Simulation summary

adsorbed CH$_2$OH on Me-amd-precovered (2.5 nm⁻²) Ir(111), 1.61 nm² cell, Me-amd: N,N'-dimethylacetamidinate by rev-vdW-DF2 => shortest C-Ir distance (adsorbate C, surface Ir) 2.09 Å, shortest O-Ir distance (adsorbate O, surface Ir) 2.28 Å, length of the C–H bond in the adsorbed state 1.10 Å, length of the C–O bond in the adsorbed state 1.48 Å, length of the O–H bond in the adsorbed state 0.99 Å